Crystal & Space group & Theory & Result \\
\hline
orthorhombic Ca$_3$SiO (1 2 0) surface & Pnma, no. 62 & r2SCAN meta-GGA & specific surface energy 1.0 J/m2 \\
rhombohedral GaInTe$_2$ & R3m, no. 160 & r2SCAN meta-GGA & ΔE$_f$ -0.4 eV per atom \\
Yb2ScTaO6 & P-1 & r2SCAN meta-GGA & G 62 GPa; Young's modulus of elasticity 164 GPa \\
hexagonal Al$_6$Au$_5$O$_{12}$ (10$\bar{1}$0) surface & P$\bar{6}$2m, no. 189 & r2SCAN meta-GGA & specific surface energy 1.4 J/m2 \\